r²SCAN gives Ca₂ZnP₂ (Cmc2₁, #36) a highest polar longitudinal frequency of 353 cm-1.
r²SCAN gives HfV2O7 (Pa-3) a highest polar longitudinal frequency of 1031 cm-1.
r²SCAN+U and HSE06 predicts that LiNbO3-type FeScO₃ (R3c, #161) has a highest polar longitudinal frequency of 713 cm-1.
r²SCAN+U and HSE06 gives Co2(AsO4)Cl (P21/m) a highest polar longitudinal frequency of 986 cm-1.
r²SCAN predicts that ScTaIr₂Sb₂ (Pmn2₁, #31) has a highest polar longitudinal frequency of 273 cm-1.
r²SCAN and r²SCAN+rVV10 gives C₄H₁₀CaN₂O₅ (P1̄, #2) a highest polar longitudinal frequency of 3559 cm-1.
r²SCAN+U and HSE06 gives tetragonal FeCr₂O₄ a highest polar longitudinal frequency of 708 cm-1.
r²SCAN and r²SCAN+rVV10 predicts that YBiOSe2 (P4/nmm) has a highest polar longitudinal frequency of 550 cm-1.
r²SCAN predicts that alpha-eucryptite (LiAlSiO₄) (R3, #146) has a highest polar longitudinal frequency of 1093 cm-1.
r²SCAN and HSE06 predicts that CuZnV₂O₇ (C2, #5) has a highest polar longitudinal frequency of 1011 cm-1.
r²SCAN+U and HSE06 predicts that La2CoTi3O10 (I-4m2) has a highest polar longitudinal frequency of 841 cm-1.
r²SCAN predicts that ZnGe(PO₄)₂ (C2/m, #12) has a highest polar longitudinal frequency of 1248 cm-1.
r²SCAN+U and HSE06 gives CrTiF₅ (C2/m, #12) (remark: has imaginary modes) a highest polar longitudinal frequency of 727 cm-1.
r²SCAN+U and HSE06 predicts that double perovskite Sr₂NiTeO₆ (C2/m, #12) has a highest polar longitudinal frequency of 755 cm-1.
r²SCAN predicts that Er3O2F5 (Pnma) has a highest polar longitudinal frequency of 627 cm-1.
r²SCAN predicts that Ca2InAlO5 (Cmc21) has a highest polar longitudinal frequency of 784 cm-1.